Simulation summary

- LaAsO4 [I41/amd, tetragonal]: PBE Hill shear modulus 35.47 GPa, polycrystalline Young's modulus (Hill) 95.57 GPa, elastic stiffness constant C11 174.3 GPa, elastic stiffness constant C12 32.46 GPa, elastic stiffness constant C13 78.42 GPa, elastic stiffness constant C33 248.9 GPa